DFT results

the reaction Ru(acac)* + H* → Ru* + Hacac* on Ru/Si-terminated CsCl-type RuSi(110), Hacac: acetylacetone (enol), acac: acetylacetonate by RPBE//rev-vdW-DF2 (remark: this method puts whole depositions too far uphill) => reaction energy with each species adsorbed separately 1.53 eV
methylated amorphous SiO2 (a model of SiOCH), with 2.8 Si-CH3 and 1.4 OH per nm², reaction O-[C3H9Si]* + Ta(NMe2)5 → O-Ta(NMe2)4* + [C3H9Si]NMe2 (Ta(NMe2)5 = pentakis(dimethylamido)tantalum) at a full inhibitor layer of (dimethylamino)trimethylsilane (bound by SiMe3(NMe2) + H* → SiC3H9* + C2H7N; 0.7 per nm²), 1.45 nm² cell by ωB97M-V//r²SCAN+rVV10 (remark: not checked against measurements; one patch of a glass that a learned potential made; the slab may have a lower form) => reaction energy to the adsorbed products, relative to the separated reactants -0.83 eV
*CH<sub>2</sub>OH → *HCHO + *H over Ru(10-11) by RPBE//rev-vdW-DF2 (remark: not checked against measurements) => reaction energy with each species adsorbed separately -0.69 eV
Hf(NH)* → HfN* + H* on the Hf/N-terminated HfN(100) surface by optB88-vdW//rev-vdW-DF2 (remark: this method puts whole depositions too far uphill; the program warned about an electronic state) => reaction energy with each species adsorbed separately -0.09 eV
*C<sub>2</sub>H<sub>2</sub> → *CHC + *H over Rh(211) by r²SCAN+rVV10//rev-vdW-DF2 (remark: not checked against measurements; the slab's lower magnetic state isn't used) => reaction energy with each species adsorbed separately -0.50 eV
reaction CH<sub>2</sub>CHCH* → C<sub>2</sub>H<sub>2</sub>* + CH<sub>2</sub>* on Ni-terminated δ-Ni<sub>2</sub>Si(100) (axes b < a < c) by r²SCAN+rVV10//rev-vdW-DF2 (remark: not checked against measurements) => reaction energy with each species adsorbed separately 0.50 eV
CH<sub>2</sub>CH* + O* → CH<sub>2</sub>C* + OH* step on the (110) surface of Mo by r²SCAN+rVV10//rev-vdW-DF2 (remark: not checked against measurements) => reaction energy with each species adsorbed separately 0.89 eV
the reaction SiI2CH3* → CH3* + SiI2* on Si-terminated Mo3Si(110) by RPBE//rev-vdW-DF2 (remark: not checked against measurements) => reaction energy with each species adsorbed separately 0.44 eV
reaction of adsorbed Al(CH<sub>3</sub>CH(CH<sub>2</sub>)CH<sub>3</sub>) with adsorbed H to form adsorbed Al and adsorbed CH<sub>3</sub>CH(CH<sub>3</sub>)CH<sub>3</sub> on the Al/Co-terminated CoAl(110) surface by optB88-vdW//rev-vdW-DF2 (remark: this method puts whole depositions too far uphill) => reaction energy with each species adsorbed separately 0.68 eV
otherwise clean Si(001)-2×1 with its in-plane lattice constant strained by +1.5%, reaction SiH2Cl* → SiH2* + Cl* (decomposition of an adsorbed fragment; the group's Cl moves to a surface Si atom that is three or more bonds from its site, and its Si atom bonds to a surface Si atom that is two bonds from its site) at the two atoms of one dimer (Si-SiH2Cl and Si-Cl), cell cross-section 2.44 nm² parallel to the surface by rev-vdW-DF2//r²SCAN+rVV10 (remark: not checked against measurements; a bare dimer is flat rather than buckled in some state; on this stretched face a flat dimer may be lower) => ΔE<sub>r</sub> to the product at the lowest-energy site found -0.79 eV
amorphous hydrogenated silicon carbonitride (a-SiCN:H) containing 39 at.% hydrogen (Si<sub>36</sub>N<sub>22</sub>C<sub>28</sub>H<sub>54</sub> model), reaction Si-CH3 + CH3OH → Si-OCH3 + CH4 of one molecule with one Si-CH3 bond, scission of one 1.86 Å bond chosen for its low-lying transition state, with 2 N and 2 C around the attacked silicon and 3 H and 1 Si around the leaving carbon, whose other bonds lie 110°, 111° and 112° from it by rev-vdW-DF2 on r²SCAN+rVV10 geometries (remark: the same calculation in r2SCAN+rVV10 missed its lab check on reaction energies; the glass is a bond-switching model) => E(reacted glass) + E(gas-phase by-product) − E(pristine glass) − E(gas-phase reactant) -1.26 eV
the reaction CH3CH2CH3* → CH3CHCH3* + H* on Ni/Si-terminated NiSi(111) by optB88-vdW//rev-vdW-DF2 (remark: not checked against measurements) => reaction energy with each species adsorbed separately -0.86 eV
reaction Ni(tmeda)* → Ni(CH3N(CH2)CH2CH2N(CH3)CH3)* + H* on Al/Ni-terminated NiAl(110), tmeda: tetramethylethylenediamine by RPBE//rev-vdW-DF2 (remark: this method puts whole depositions too far uphill) => reaction energy with each species adsorbed separately 0.69 eV
clean (110) surface of tungsten, reaction AlMe2(OiPr) → AlMe(OiPr)* + Me* (AlMe2(OiPr) = isopropoxodimethylaluminium) at a full inhibitor layer of acetic acid (bound by AcOH → C2H3O2* + ½ H2; 7.4 per nm²), less one molecule per cell,, cell footprint 1.48 nm² by r²SCAN+rVV10 (remark: not checked against measurements; the inhibitors move aside, over an unknown barrier) => reaction energy to the adsorbed products, relative to the separated reactants -0.83 eV
scission of surface-bound CH<sub>3</sub>N(C)CH<sub>2</sub>CN(CH)CH<sub>3</sub> into surface-bound CH<sub>3</sub>N(C)CH<sub>2</sub>CNCH<sub>3</sub> and CH on Ni(111) by rev-vdW-DF2 (remark: not checked against measurements) => reaction energy with each species adsorbed separately -0.81 eV
IrO<sub>2</sub>(110) at zero adsorbate coverage, etch step HF(g) → F (on 1 Ir) + H (on 1 O) (HF splitting its H-F bond, starting over Ir and O), simulation cell with a 1.20 nm² cross-section parallel to the surface by RPBE//r²SCAN+rVV10 (remark: not checked against measurements) => energy of reaction, separated reactants to product -1.62 eV